crystal & system & functional & remark & segregation energy relative to the film center (negative if favorable) [eV per La] \\
\hline
unsupported 6-cation-layer (111) slab cleaved from ferroelectric o-ZrO$_2$ (Pca21) & polar axis c, with 1 × (OH⁻ added on the positive face and H⁺ added on the negative face), doped with 1 La for Zr and 1 interstitial H per 46 Å² cell, dopants in the outermost cation layer at the polarization's negative face & LDA on r2SCAN+rVV10 geometries & the same calculation in r2SCAN+rVV10 missed its lab check & -1.938 \\